compound & system & functional & remark & average cation–OH bond length for 3-fold coordinated OH on the positive polar surface [Å] & average Bader charge of OH coordinated to 3 cations on the positively polarized surface [e] \\
\hline
unsupported (011) nanosheet comprising 12 cationic layers of orthorhombic Pca21-Hf$_{0.5}$Zr$_{0.5}$O$_{2}$ & polar axis c, Hf and Zr in alternate planes, with 3 H2O taken up on each face and 1 × (H⁺ taken off on the positive face and H⁺ added on the negative face) per 37 Å² cell & r2SCAN+rVV10 & not checked against measurements & 2.26 & -0.69 \\